Calculated properties

| formula | case | functional | remark | C_Q (e²qQ/h) of ¹⁷O [MHz] |
|---|---|---|---|---|
| amorphous InGaZnO4 of low density (4.75 g/cm³) | O atom (bonded to 2 In and 1 Ga; 3.83 Å from the defect) at interstitial H (charge +1; as a hydroxyl; nearest metals Ga at 2.4 Å, Zn at 2.6 Å, Ga at 3.2 Å, In at 3.2 Å and Ga at 3.4 Å) | HSE06 on r²SCAN geometries | such values missed their lab check; a learned potential made the glass; includes a lasting rearrangement of the glass | 4.11 |